Computed values

HSE06 on r2SCAN geometries gives an O atom (bonded to 1 In, 2 Ga and 1 Zn; 2.55 Å from the defect) at interstitial H (charge -1; as H on metal; nearest metals Zn at 1.6 Å, Zn at 1.7 Å, Ga at 2.7 Å, Zn at 3.1 Å and In at 3.1 Å) in low-density a-InGaZnO₄ model with ρ = 5.24 g·cm⁻³ (remark: such values missed their lab check; a learned potential made the glass; usually not the lowest form at this charge) a ¹⁷O quadrupolar coupling constant C_Q of -3.25 MHz.